DFT results

Formula & Symmetry & System & Functional & Remark & Result \\
\hline
Rh$_2$FeCuF$_{12}$ & P$\bar{1}$, no. 2 & - & HSEsol & - & computed band gap 0.00 eV \\
Ni2MnGa & I4/mmm & -3% uniaxial strain along [100] & DFT (PBEsol) & - & volume 11.5 Å³/atom \\
Mn$_2$Ho$_3$O$_7$ & Cmcm, no. 63 & - & PBE+U & - & formation energy -3.15 eV/atom \\
PbPdCo2O4 & P2/m & -0.75% uniaxial strain along [010] & PET-OMat-S (machine-learned potential) & - & volume 11.7 Å³/atom \\
Pb2Ni2Te5 & P-3m1 & - & rVV10 & - & density of states within about 0.2 eV of the Fermi level 0.593 states/eV per atom \\
epsilon-TaN & P$\bar{6}$2m, no. 189 & biaxially strained by -1.5% in the (0001) plane & r2SCAN meta-GGA & - & density of states within about 0.2 eV of the Fermi level 0.081 states/eV per atom \\
Zn$_3$STe$_2$ & C222, no. 21 & biaxially strained by -1.2% in the (001) plane & DFT (PBEsol) & - & mean electron effective mass 0.11 m_e \\
Cu$_3$Ni$_2$ & C2/m, no. 12 & - & r2SCAN meta-GGA & - & volume 11.0 Å³/atom \\
hcp Cd & P63/mmc & -2% biaxial strain in the (0001) plane & DFT (PBE) & - & lowest optical phonon at the zone centre (negative if imaginary) 30.52 cm⁻¹ \\
ZrHf$_2$CAs & R3m, no. 160 & - & r2SCAN meta-GGA & - & density 10.01 g/cm³; mean distance to the nearest neighbour 2.459 Å; lattice constant a 3.420 Å; lattice constant c 26.30 Å; mean distance from the As site to its 6 nearest neighbours 2.695 Å \\
rock-salt MgO & - & +3% [111] uniaxial strain, lateral dimensions fixed & rigid-ion Morse (force field) & - & energy relative to the unstrained cell 8.034 meV/atom; uniaxial stress, positive in tension 8.882 GPa \\
Al$_3$CuAg & Cm, no. 8 & +1.6% uniaxial strain parallel to [100] & EAM (force field) & doubtful: it relaxed to a cell whose proportions differ from the given one's by over 8% & energy relative to the unstrained cell 1.410 meV/atom; uniaxial stress, positive in tension 1.720 GPa \\